First-principles data

lithium titanium lead oxide LiTiPb₂O₆ (R3), +3% [11̄00] uniaxial strain; DFT (PBEsol); theoretical Eg: 0.00 eV
intermetallic Ta₅VPd₂ (P4̄m2); PBEsol+DMFT; largest local d moment surviving at long times in the paramagnet: 0.683 Bohr magnetons; largest equal-time local magnetic moment of any d shell: 2.006 Bohr magnetons; quasiparticle mass enhancement 1/Z: 1.219
strontium zirconium palladium oxide Sr₂ZrPdO₆ (Fm3̄m); DFT (PBEsol); atomic volume: 12.9 Å^3/atom
ordered VS₀.₈Se₁.₂ (P3m1); DFT-LDA; theoretical Eg: 0.00 eV